At the HSE06 on r²SCAN geometries level, a Ga atom (bonded to 4 O; 3.74 Å from the defect) at an O vacancy with one H 2.7 Å away (charge -1; as H on metal; the missing O was bonded to 1 In and 3 Zn; the metals nearest to the vacant site are In at 1.4 Å, Zn at 2.2 Å, Zn at 2.4 Å, Zn at 3.0 Å and In at 3.2 Å) in InGaZnO₄ in the amorphous phase (remark: such values missed their lab check; a learned potential made the glass; metals trap two of the electrons, and in HSE06 such forms are almost never as stable as charge +1; includes a lasting rearrangement of the glass) shows a C_Q(⁷¹Ga) of -22.4 MHz.
According to r²SCAN ΔSCF on HSE06 geometries, an As atom (bonded to 1 Si at 2.42 Å, 1 Ga at 2.49 Å and 1 In at 2.67 Å; bonded to the added Si; 0.6 Å into the In0.5Ga0.5As from the interface) at a Ga dangling bond (backed by three As) with Si in place of the Ga (charge +1; spin moment 1 μB; 1.0 Å into the In0.5Ga0.5As from the interface) in a stack of In₀.₅Ga₀.₅As(110)–Al₂O₃ interface structure (remark: atoms' shifts narrowly missed their lab check; one small model of the interface; the alloy is an ordered stand-in; the mean of any spin-split line) has an As 3d CLS vs. the same atom with the defect absent of 0.63 eV.
At the r²SCAN+rVV10//rev-vdW-DF2 level, Si₃H₈ on Co/Si-terminated CoSi(100) with 8.5 preadsorbed Cl atoms/nm² (1.17 nm² cell) (remark: the same calculation in rev-vdW-DF2 missed its lab check on clean surfaces; the surface itself rearranges; it may split as it lands; an adsorbate has partly split; an adsorbed state may be short-lived; the slab's lower magnetic state isn't used; it binds differently on the clean surface) shows a shift in adsorption energy vs. the clean surface (positive if weaker) of 3.61 eV.
At the r²SCAN ΔSCF on r²SCAN+rVV10 geometries level, an N atom (bonded to 2 C and Hf; one of 2 alike) of intact adsorbed HfCp(NMe2)3 on bare NiAl(110) (coverage 1.08 per nm²) (remark: not checked against measurements) shows an initial-state part of the N 1s shift (relative to N bonded to 2 C and Hf in gaseous HfCp(NMe2)3, a mean over 3 such atoms, after adding the adsorbate-free surface's work function) of 1.95 eV.
At the ωB97X-D3(BJ) level, gaseous Mg(OH)(hfac)⁺ (doublet, cation of: (hexafluoroacetylacetonato)(hydroxo)magnesium) shows a Mg Hirshfeld charge of 0.79 e, a total Hirshfeld charge on the hydroxido ligand of -0.35 e, a Hirshfeld charge on the hexafluoroacetylacetonate (hfac) ligand of 0.56 e, a Hirshfeld spin on Mg of 0.01, an OH ligand Hirshfeld spin population of 0.00 and a hfac ligand Hirshfeld spin population of 0.99.
At the rev-vdW-DF2 level, solid Fe(C6H4N)(C5H5) (C6H4N has SMILES [N-]=C=C1C=CC=C1) (molecular crystal, space group P212121, 4 formula units per primitive cell) (remark: this method missed its lab check on differences between like compounds; this functional's sublimation energies depend on the pseudopotentials) shows an energy of sublimation in the static-lattice approximation of 101.5 kJ/mol, a molar enthalpy of sublimation at T = 298 K of 95.9 kJ/mol, a cohesive energy of the crystal relative to unrelaxed molecules of 102.8 kJ/mol and a monomer relaxation energy E(optimized) − E(crystal geometry) of -1.3 kJ/mol.
At the r²SCAN ΔSCF on r²SCAN+rVV10 geometries level, an N atom (in C5H16NSi, which has no bond to the surface; bonded to H, 2 C and Si; donating an H bond to S) of reacted SiMe3(NMe2) (turned into C5H16NSi (with H from the slab, with no bond to the surface)) on zinc-blende ZnS(110), with one H2S for each top Zn, a third of them split into SH and H (coverage 0.82 per nm²) (remark: its lab check passed, but had no case like this; the surface is metastable, as it has a lower form; other products may be lower) shows a N 1s BE (vs. E_vac of the adsorbate-free surface, one-point calibration to experiment) of 406.32 eV.
According to HSE06 on r²SCAN geometries, F-43m SiGe with [Cd_Si] = 1.5×10²¹ cm⁻³ (6.25% of Si sites) (ordered alloy, periodic array of neutral dopants, at the undoped r2SCAN lattice, no spin-orbit coupling) (remark: not checked against measurements) has a dopant-induced VB edge shift (host-core reference) of 0.566 eV, a spectral weight retained by the valence band edge of 70 %, a Cd-projected weight of the valence-band edge of 9.9 %, a change in CBM energy due to doping, with the host atom cores as reference of 0.140 eV, a spectral weight P_Km(k) of the conduction band edge state of 95 % and an atom-projected weight of Cd at the conduction band edge E_C of 2.4 %.
According to r²SCAN on r²SCAN+rVV10 geometries, a C atom (in C6H6N; bonded to H and 2 C; one of 5 alike) of the adsorbed product of the step OH* + aniline → NHPh* + H2O on hexagonal La₂O₃(0001) hydroxylated to 10.0 OH groups/nm² (coverage 0.83 per nm²) (remark: one of several forms of this termination; the surface is metastable, as it has a lower form; the product may have lower forms) has a Bader effective charge of carbon in the ground state of -0.06 e and a CLS_max − CLS_min for C 1s over like atoms (initial state) of 0.42 eV.
At the optB88-vdW on rev-vdW-DF2 geometries level, an ordered monolayer of the thiol C18H38S (R-SH → RS* + ½ H2, R = octadecyl) on bare (100) surface of TiC (5.36 molecules per nm², 1 per cell) (remark: not checked against measurements; noisy by about 0.05 eV) shows a surface work function prior to functionalisation of 4.69 eV.
At the rev-vdW-DF2 level, Cl adatom on Ni-terminated δ-Ni₂Si(100) (b < a < c setting) with 2.9 CH₂CHCH₂ nm⁻² preadsorbed (1.05 nm² cell) shows a net QTAIM charge on the adsorbate of -0.61 e, a work function change upon adsorption, ΔΦ of 0.15 eV and a wavenumber of the stiffest harmonic adsorbate mode of 220 1/cm.
At the HSE06 level, V_O–Ca_Ga in beta-Ga₂O₃ in C2/m, monoclinic (charge +2, spin 1/2, on the Ga site with 4 O at a mean 1.84 Å and the O site with 3 Ga at a mean 1.91 Å, about C1 symmetry, nucleus: O with 3 Ga at 1.86 to 1.90 Å, 2.89 Å from the atom with the most spin) shows a ¹⁷O A-tensor eigenvalue of smallest magnitude of 1.58 MHz, an intermediate-magnitude principal value of the ¹⁷O hyperfine tensor of 1.64 MHz, a ¹⁷O A-tensor eigenvalue of largest magnitude of -13.8 MHz and a core correction A_1c to the ¹⁷O Fermi-contact hyperfine coupling of 4.16 MHz.
At the rev-vdW-DF2 on r²SCAN+rVV10 geometries level, one H2O molecule on free-standing graphene with a 16-atom hole (four rings, fused as in pyrene) whose 10 rim atoms each carry one F (remark: r2SCAN+rVV10 missed its lab check on the few such cases measured) shows a physical adsorption energy (negative = energetically favorable) of -0.197 eV.
At the HSE06-D3(BJ) on r²SCAN+rVV10 geometries level, a bilayer of GaSe-type Ga2SSe (Se-Ga-Ga-S from the bottom) on HfS2 in AbC CbbC stacking (sites lettered from the bottom, anions in capitals, strained to a common lattice) (remark: not checked against measurements) shows a potential step ΔV (upper minus lower vacuum) of -145.2 mV.
At the binary-encounter-Bethe (BEB) theory on G0W0 levels//ωB97X-D3(BJ) level, gaseous P(CF3) (name: (trifluoromethyl)phosphorus) (remark: not checked against measurements) shows a total electron-impact ionization cross section Q_ion(12 eV) of 0.180 Å², a total electron-impact ionization cross section Q_ion(15 eV) of 0.748 Å², a total electron-impact ionization cross section Q_ion(20 eV) of 2.03 Å², a total electron-impact ionization cross section Q_ion(30 eV) of 4.54 Å², a total electron-impact ionization cross section Q_ion(50 eV) of 7.02 Å² and a total electron-impact ionization cross section Q_ion(70 eV) of 7.90 Å².
At the r2SCAN level, an O atom (bonded to 2 In and 2 Zn at 1.98 to 2.23 Å) in a-In–Ga–Zn–O with cation ratio In:Ga:Zn = 2:1:3 (defect-free, quenched sample 3) (remark: such values missed their lab check; a learned potential made the glass) shows a ¹⁷O C_Q of -2.54 MHz and an asymmetry η_Q of the quadrupole coupling tensor of 0.13.